Q: What does r²SCAN give for a (0001)-oriented Sc2In2N surface (R-3m, no. 166) (remark: on (0001), nearest to In)?
A: The barrier to splitting adsorbed CO2 in r2SCAN is 1.24 eV, the barrier to splitting gaseous CO2 in r2SCAN is 1.18 eV, the energy of CO2's fragments side by side in r2SCAN is 0.81 eV and the transition-state energy for splitting CO2 in r2SCAN is 1.18 eV.